First-principles data

According to DFT (r2SCAN), AcPtSn2 [Cmcm] has an interband contribution to ε2 at 0.5 eV of 38, an interband contribution to ε2 at 0.75 eV of 36, an interband contribution to ε2 at 1 eV of 24, an interband contribution to ε2 at 1.25 eV of 19, an interband contribution to ε2 at 1.5 eV of 18 and an interband contribution to ε2 at 2 eV of 17.
At the GW (G₀W₀@r2SCAN) level, strontium magnesium arsenide (SrMg2As2) [P-3m1] shows a calculated energy band gap of 2.41 eV.
According to hybrid DFT (HSE06), CaPd3Ge2 [P6/mmm] has a calculated energy band gap of 0.00 eV.
According to hybrid DFT (HSE06), magnesium iron iodide (Mg2FeI6) [C2/m] has a maximum absolute local magnetic moment on Fe (atomic-sphere integration) of 3.66 μB.
According to r2SCAN+U+rVV10, C10H16CoO10 [P-1] has an elastic tensor component C24 of -2.1 GPa, an elastic tensor component C25 of 0.2 GPa, an elastic tensor component C26 of 10.2 GPa, an elastic tensor component C34 of -1.1 GPa, an elastic tensor component C35 of 23.8 GPa and an elastic tensor component C36 of 1.9 GPa.
At the DFT (r2SCAN) level, the Li-Ti-Pd-Ga compound LiTiPdGa [F-43m] shows a B0 of 128 GPa.
At the DFT (r2SCAN) level, magnesium rhodium arsenide (Mg3Rh3As) [R-3m] shows a volume of 16.0 Å³ per atom.
At the DFT (r2SCAN) level, cerium platinum germanide (CePt2Ge2) [P4/nmm] shows an E_f of -0.99 eV atom⁻¹.
According to r2SCAN+U, yttrium magnesium iron oxide (YMgFe2O6) [P1] has an effective mass of holes at 11° to the ac-plane normal of 1.2 m0 and a hole eff. mass (11° from a) of 1.3 m0.
At the DFT (r2SCAN) level, the Mg-Rh compound Mg5Rh [C2/m] shows an E_f of -0.22 eV atom⁻¹.
According to r2SCAN+U+rVV10, FePtCl6·6H2O [P-1] has a mean atoms-in-molecules (AIM) charge on Fe of 1.57 e, a mean atoms-in-molecules (AIM) charge on Pt of 1.08 e, a mean atoms-in-molecules (AIM) charge on O of -1.24 e, a mean atoms-in-molecules (AIM) charge on H of 0.62 e and a mean atoms-in-molecules (AIM) charge on Cl of -0.44 e.
According to r2SCAN+rVV10, Cs2NpBr6 [Fm-3m] has a B0 of 15 GPa.
At the DFT (r2SCAN) level, Sr2Pt3Zn5 [Ibam] shows an unscreened Drude ħω_p of 3.41 eV, a minimum Drude plasma frequency over polarization directions of 3.16 eV, an energy of the lowest plasmon mode of 11.32 eV, a −ε1/ε2 at 633 nm of 0.58, a fraction of incident sunlight absorbed by an opaque specimen of 35 % and a VLT (10 nm film) of 31 %.
At the r2SCAN+U level, MgTiW(PO4)3 [Cc] shows a convex hull distance ΔE_hull of 35 meV per atom and a mass density of 3.98 g/cc.
At the r2SCAN+U level, LaNiTeO6 [C2] shows a n(Te 5s) per atom summed over filled states of 0.7, an occupied Te 5s band center relative to the valence band maximum of -9.48 eV, a n(Te 5p) per atom summed over filled states of 1.2, an occupied Te 5p band center relative to the valence band maximum of -5.64 eV, a n(O 2p) per atom summed over filled states of 4.9 and an occupied O 2p band center relative to the valence band maximum of -2.85 eV.
At the DFT (r2SCAN) level, MgTi4Pt5 [P4/mmm] shows a distance between the nearest titanium and platinum atoms of 2.73 Å and a distance between the nearest magnesium and platinum atoms of 2.77 Å.
According to r2SCAN+rVV10 shifted to the HSE06 gap, gold chromium telluride (AuCrTe2) [R-3m] has a refractive index n (λ → ∞) of 3.24, an electronic contribution to the dielectric constant of 10.5, a refractive index at 589 nm of 3.80, a long-wavelength birefringence of 0.308, an optical anisotropy Δn (589 nm) of 0.921 and an absorption threshold for vertical transitions at α = 1 μm⁻¹ of 1.61 eV.
According to DFT (r2SCAN), recoil-free γ-ray resonance absorption by ruthenium-99 in Sc-Ti-Ru compound Sc3TiRu4 [P4/mmm] has an average Mössbauer isomer shift (IS) referenced to ruthenium metal of -0.08 mm/s.
According to r2SCAN+rVV10, barium calcium fluoride (BaCa2F) [Fd-3m] has a volume of 38.2 Å³ per atom.
According to DFT (r2SCAN), palladium copper silicide (Pd8CuSi2) [Immm] has an average Bader volume per Pd atom of 15.6 Å^3, an average Bader volume per Cu atom of 11.2 Å^3 and an average Bader volume per Si atom of 10.8 Å^3.
At the DFT (r2SCAN) level, BaCaSi2 [Amm2] shows a first-neighbor distance r(Si–Si) of 2.46 Å, a distance between the nearest calcium and silicon atoms of 3.14 Å and a distance between the nearest barium and silicon atoms of 3.31 Å.
According to DFT (r2SCAN), the Sc-Mg-Ru compound Sc4MgRu3 [P4/mmm] has an E_f of -0.47 eV atom⁻¹.
At the r2SCAN+rVV10 level, terbium magnesium indium chloride (TbMgInCl6) [P-31c] shows a splitting of the top two valence bands of 0.46 eV.
According to DFT (r2SCAN), the Sc-Cr-Bi compound Sc6CrBi2 [P-62m] has a mean atoms-in-molecules (AIM) charge on Sc of 1.22 e, a mean atoms-in-molecules (AIM) charge on Cr of -3.15 e and a mean atoms-in-molecules (AIM) charge on Bi of -2.07 e.
At the DFT (r2SCAN) level, Li3Zn2SbO6 [C2/m] shows an elastic tensor component C44 of 40.9 GPa, an elastic tensor component C55 of 45.8 GPa, an elastic tensor component C66 of 82.9 GPa, an elastic tensor component C15 of 29.4 GPa, an elastic tensor component C25 of -25.0 GPa and an elastic tensor component C35 of 1.5 GPa.
At the r2SCAN+rVV10 level, Cs2TaI4Cl2 [C2/m] shows an E_f of -1.42 eV atom⁻¹.
At the DFT (r2SCAN) level, Ti4C2BiAs [P-6m2] shows a reflectance dip wavelength of 410 nm and a reflectivity at the dip of 42 %.
According to DFT (r2SCAN), sodium manganese plutonium sulfide (Na3Mn2PuS6) [C2/m] has a N(EF) with SOC of 0.33 per eV per atom.
At the r2SCAN+U level, sodium cobalt chloride (Na2Co3Cl8) [R-3m] shows a volume of 22.6 Å³ per atom.
At the r2SCAN+U level, orthorhombic YFeO3 [Pnma] shows a conduction-band effective mass along a of 2.3 m0, a conduction-band effective mass along c of 5.7 m0 and an electron m* (∥ b) of 7.2 m0.
At the DFT (r2SCAN) level, copper gold antimonide (CuAuSb) [P4/nmm] shows a n(Cu 3d) per atom summed over filled states of 9.8, a centroid of the occupied Cu 3d PDOS (EF = 0) of -3.16 eV, a n(Au 5d) per atom summed over filled states of 9.7, a centroid of the occupied Au 5d PDOS (EF = 0) of -4.96 eV, a n(Sb 5s) per atom summed over filled states of 1.8 and a centroid of the occupied Sb 5s PDOS (EF = 0) of -9.52 eV.
At the DFT (r2SCAN) level, La4O3N2 [C2/m] shows a B0 of 92 GPa.